With r²SCAN with HSE06 band edges, we obtain for ScAu on SiGe(110) (remark: this method failed its lab check) a ΦBn of 0.49 eV and a ΦBp of 0.54 eV.
Calculations on the Al₀.₂₅Ga₀.₇₅N/GaN heterojunction, (0001) orientation, at the in-plane lattice constant of ZnO with HSE06+SOC (remark: this method failed a lab check: barrier for holes) yield a valence band lineup (first layer measured from the second layer) of -0.139 eV.
With r²SCAN+rVV10, we obtain for the fcc Co(110)/SiC(110) (F4̄3m) interface (remark: this method failed a lab check: work of separation) a W_sep of 3.47 J m-2.
With r²SCAN+rVV10 with HSE06 band edges, we obtain for the single-layer ZrSe₃/Re(101̄0) interface (remark: the sheet didn't stay whole; this method failed a lab check: a barrier's change between two contacts, against spectra) a ΦBn of 0.085 eV and a ΦBp of 1.139 eV.
With HSE06+SOC, we obtain for the GaAs/Ge₀.₉₀₆₂₅Sn₀.₀₉₃₇₅ heterojunction, (110) orientation, at the in-plane lattice constant of GaAs a valence band lineup (first layer measured from the second layer) of -0.795 eV, a calculated bandgap of the first layer of 1.304 eV and a calculated bandgap of the second layer of 0.366 eV.
Calculations on the tetragonal PdS(001)/tetragonal HgCdTe₂(001) [zincblende (100)] interface with r²SCAN+rVV10 yield a W_sep of 0.72 J m-2, a shortest distance across the interface of 2.39 Å and a dipole potential step across the interface of 0.91 eV.
Calculations on ScIn₃/AlN(0001̄) with r²SCAN yield an interface energy E_int of 1.46 J m-2.
With r²SCAN, we obtain for TiRu/3C-SiC(110) an interface energy E_int of 1.59 J m-2.